DFT results

Crystal; Symmetry; System; Functional; Remark; Result
CH₃CH₂CH₂C_ads on rhodium (111); -; -; r2SCAN+rVV10//rev-vdW-DF2; "the same calculation in rev-vdW-DF2 missed its lab check; the slab's lower magnetic state isn't used"; formation energy relative to CH₄(g) and H₂(g) 2.11 eV
hydroxylated wurtzite ZnO(0001), with 5.6 bridging OH per nm²; -; "band of the antisymmetric Si-C stretch of CH3 bonded to Si (mixed with the rock of CH3 bonded to Si; one mode per cell) at the reacting site after the step O-H* + SiMe3(NMe2) → O-SiMe3* + HNMe2, 1.1 nm² cell"; r2SCAN+rVV10; "such values missed their lab check in r2SCAN+rVV10; the slab has an unscreened polarization field; the product may have lower forms"; "harm. freq. 675 cm-1; harmonic wavenumber with deuterium substituted for hydrogen 552 cm-1"
InGaZnO₄; P2/m; nearest-neighbor Va_Zn–Al_Zn pair, Ga and Zn ordered in rows, charge 0, spin 1/2, about C1 symmetry, nucleus: O with 1 Ga at 1.90 Å and 1 Zn at 2.00 Å, with the most spin; r2SCAN on HSE06 geometries; "this charge is never the stable one; in a test radical the isotropic part was over 25% off the all-electron value"; "isotropic hyperfine interaction with the oxygen-17 nucleus -88.5 MHz; ¹⁷O anisotropic HFCC A_aniso (A∥ = A_iso + 2A_aniso) -111 MHz"
F-terminated bixbyite In₂O₃(111) (3.4 F nm⁻²); -; reaction In* + 3 F* + 2 HNMe2(g) → In vacancy + InF(NMe2)2(g) + 2 HF(g) at a top In atom (originally bonded to 3 O and 3 F), 1.78 nm² slab cell; rev-vdW-DF2//r2SCAN+rVV10; r2SCAN+rVV10 missed its lab check on which materials etch; overall reaction energy, normalized per atom removed 6.37 eV
rock-salt TiN; Fm-3m; Nb on Ti's site next to a vacancy of Ti, in the lowest form on its migration path; RPBE; not checked against measurements; trace of the relaxation volume tensor -0.7 Å3
tetragonal (P42/nmc) Hf0.5Zr0.5O2 with V on 12.5% of the cation sites and compensating vacancies on 3.12% of the cation sites; -; stress-free, one quasi-random Zr14Hf13V4O64 cell; DFT (r2SCAN); "not checked against measurements; the tetragonal cell is distorted, and is tetragonal only on average"; orientationally averaged ε∞ 5.05
zinc-blende SiC (3C, F-43m) with 3.7% Te substitution on the Si sublattice (1.8×10²¹ dopants/cm³); -; periodic array of neutral dopants, at the undoped r2SCAN lattice, a competing form, site symmetry 3m; DFT (r2SCAN); not checked against measurements; "total-energy difference from the preferred dopant configuration with site point group -43m 0.000 eV; average bond length around Te 2.067 Å; shortest Te nearest-neighbor distance 2.048 Å; max. Te NN distance 2.124 Å; Te off-centering distance 0.17 Å"
W adatom on W(110) (bcc); -; ideal bulk-truncated surface; DFT (r2SCAN); not checked against measurements; "harmonic TST attempt frequency for the hop across [001] 2.8 THz; magnitude of the imaginary frequency at the saddle point, across [001] 2.1 THz"